Calculated properties

When LiSeO3F in C2/m is calculated with MS-B86bl (remark: doubtful: it includes the strain energy of another functional's geometry), the energy of formation is -1.15 eV per atom. We ran PET-OMat-S (machine-learned potential) on Sc2PN in P4/mmm (under an applied pressure of 1.5 GPa) (remark: without LO-TO splitting) and found that its top optical phonon is 425 cm⁻¹. We ran DFT (r2SCAN) on Sr2PdPt intermetallic in R3m (with the lattice vectors of Sr2PdCu) and found that its density of states within about 0.2 eV of the Fermi level is 0.611 states/eV per atom and its mean Fermi velocity is 2.699 10⁵ m/s. When titanium germanide (Ti2Ge) in I4/mcm is calculated with DFT-PBEsol, the resistivity from phonons at 300 K (in the basal plane) is 37.11 μΩ cm, the resistivity from phonons at 300 K (along c) is 17.36 μΩ cm, the electron-phonon coupling constant λ is 0.271 and the electrons' mean free path at 300 K is 6.982 nm. We ran DFT (r2SCAN) on calcium yttrium titanium oxide (CaY2TiO6) in R3 (remark: doubtful) and found that its hole mass (harmonic mean over directions) is 2.495 m_e. When calcium tin sulfide (CaSnS3) in Pnma is calculated with hybrid DFT (HSE06), the calculated band gap is 1.54 eV. When CaSnS3 (orthorhombic, Pnma) is measured, the band gap is 1.72 eV (film). When tantalum hafnium niobium carbide (Ta2HfNbC2) in P-1 is calculated with DFT (r2SCAN), the elastic Debye temperature is 395.2 K. When Ni4CuAgAl6 intermetallic in C2/m is calculated with MACE-MPA-0 (machine-learned potential), the bulk modulus is 145 GPa. When cesium strontium bismuth bromide (CsSrBiBr6) in P312 (+1.6% biaxial (11-20) strain at constant perpendicular cell length) is calculated with DFT-PBEsol (remark: without LO-TO splitting), the top optical phonon is 157 cm⁻¹. We ran hybrid DFT (HSE06) on Ag6TeSe6 in R-3m and found that its volume is 24.2 Å³ per atom. We ran DFT-PBEsol on barium ruthenium iridium germanide (BaRuIrGe2) in F222 and found that its lattice constant a is 6.030 Å, its lattice constant b is 6.033 Å, its lattice constant c is 11.07 Å, its density is 9.494 g/cm³, its mean distance to the nearest neighbour is 2.632 Å and its mean distance from Ba to its 22 nearest neighbours is 3.645 Å. We ran SevenNet-0 (machine-learned potential) on strontium bismuth tantalum oxide (Sr2BiTaO6) in R-3 and found that its elastic constant C44 is 41.10 GPa, its highest zone-centre vibration of the computed cell is 727.5 cm⁻¹, its Poisson's ratio (Hill average) is 0.342, its longitudinal speed of sound in a polycrystal is 5.122 km/s, its transverse speed of sound in a polycrystal is 2.509 km/s and its elastic Debye temperature is 338.4 K.